Simulation summary

1. AgSbF6 (R-3), at 3 GPa: PBEsol+D3(BJ) (remark: without LO-TO splitting) highest zone-center phonon frequency 608 cm⁻¹
2. Sc2Zr3Zn2 (R3m): PBEsol (remark: without LO-TO splitting) highest zone-center phonon frequency 229 cm⁻¹
3. HfNiCuIn (F-43m), -3% biaxial strain in the (001) plane, other dimensions held: HSE06 (remark: without LO-TO splitting) highest zone-center phonon frequency 205 cm⁻¹
4. Sr2ScSbO6 (I4/m): r2SCAN (remark: without LO-TO splitting) highest zone-center phonon frequency 788 cm⁻¹
5. TiMnTe4 (P-3m1), applied [11-20]–[0001] shear of +1.5%: rVV10 (remark: without LO-TO splitting) highest zone-center phonon frequency 258 cm⁻¹
6. Mn2GaGe (Fm-3m): r2SCAN (remark: without LO-TO splitting) highest zone-center phonon frequency 185 cm⁻¹
7. CuNiSn4 (R-3m): LDA (remark: without LO-TO splitting) highest zone-center phonon frequency 162 cm⁻¹
8. HgPbS2 (P-4m2), at 2 GPa: PBE0+SOC (remark: without LO-TO splitting) highest zone-center phonon frequency 273 cm⁻¹
9. Y2LuAlO (P4/mmm), at 15 GPa: PBEsol (remark: without LO-TO splitting) highest zone-center phonon frequency 552 cm⁻¹
10. Sb3AlN3As (Pm): PET-MAD-S 1.6 (machine-learned potential) (remark: without LO-TO splitting) highest zone-center phonon frequency 719 cm⁻¹
11. Be5Ti (P6/mmm): PBEsol (remark: without LO-TO splitting) highest zone-center phonon frequency 778 cm⁻¹
12. CaCuF6 (R-3), +1.6% (0001) biaxial strain, out-of-plane dimension fixed: SevenNet-l3i5 (machine-learned potential) (remark: without LO-TO splitting) highest zone-center phonon frequency 476 cm⁻¹
13. HfTaW2C4 (Cmmm): SevenNet-l3i5 (machine-learned potential) (remark: without LO-TO splitting) highest zone-center phonon frequency 639 cm⁻¹
14. IrCuAl4 (P4/mcc): PBEsol (remark: without LO-TO splitting) highest zone-center phonon frequency 353 cm⁻¹
15. AlTe (aluminum monotelluride) (P-3m1): LDA (remark: without LO-TO splitting) highest zone-center phonon frequency 437 cm⁻¹
16. Pb3Zn2S2Se3 (R3m): PBEsol (remark: doubtful: this method may have relaxed the cell to another structure than the given one; without LO-TO splitting) highest zone-center phonon frequency 236 cm⁻¹
17. 1T-vanadium ditelluride, under biaxial strain of -1.5% in the (0001) plane: r²SCAN+D3(BJ) (remark: without LO-TO splitting) highest zone-center phonon frequency 271 cm⁻¹
18. Ba2Pd3Ga (Pmm2), constrained to the Ba2Au3Ga lattice: r2SCAN (remark: without LO-TO splitting) highest zone-center phonon frequency 170 cm⁻¹
19. ZrPd2Au (I4/mmm), under an applied pressure of 5 GPa: r2SCAN (remark: without LO-TO splitting) highest zone-center phonon frequency 188 cm⁻¹
20. Au2AgZn (Fm-3m), under an applied pressure of 16 GPa: WC (remark: without LO-TO splitting) highest zone-center phonon frequency 200 cm⁻¹
21. TiPd2Cd (P4/mmm): PET-OMAD-S (machine-learned potential) (remark: without LO-TO splitting) highest zone-center phonon frequency 229 cm⁻¹
22. LiC2O2 (C2/m): r2SCAN (remark: without LO-TO splitting) highest zone-center phonon frequency 1851 cm⁻¹
23. Li2TeF6 (P-31m): AM05 (remark: without LO-TO splitting) highest zone-center phonon frequency 510 cm⁻¹
24. YFe2GeSi (I4mm), under biaxial strain of -0.75% in the (001) plane: PBEsol (remark: without LO-TO splitting) highest zone-center phonon frequency 430 cm⁻¹
25. In2AlBSb4 (Amm2): HSE06 (remark: without LO-TO splitting) highest zone-center phonon frequency 489 cm⁻¹
26. NaAlAsH (P6_3mc), under an applied pressure of 12 GPa: r2SCAN (remark: without LO-TO splitting) highest zone-center phonon frequency 1855 cm⁻¹
27. SrCaRh4Sn4 (Cmmm), +3% uniaxial strain along [001], other dimensions held: PET-OMAD-S (machine-learned potential) (remark: without LO-TO splitting) highest zone-center phonon frequency 223 cm⁻¹
28. Sr3TiAl2O9 (P-3m1): r2SCAN (remark: without LO-TO splitting) highest zone-center phonon frequency 759 cm⁻¹
29. Pt5Ag (P4/mmm): PBEsol (remark: without LO-TO splitting) highest zone-center phonon frequency 193 cm⁻¹
30. VSnS2Se2 (P-3m1), under biaxial strain of -2% in the (0001) plane: rVV10 (remark: without LO-TO splitting) highest zone-center phonon frequency 356 cm⁻¹
31. ZrS3 (zirconium trisulfide) (P2_1/m), uniaxial strain ∥ [010]: +3%: r²SCAN+D3(BJ) (remark: without LO-TO splitting) highest zone-center phonon frequency 542 cm⁻¹ [lab value: unstrained ZrS3 (P21/m): highest zone-centre phonon = 529 cm⁻¹ (298 K, Ag mode, Raman)]
32. Ag6TeSe6 (R-3m): SevenNet-0 (machine-learned potential) (remark: without LO-TO splitting) highest zone-center phonon frequency 191 cm⁻¹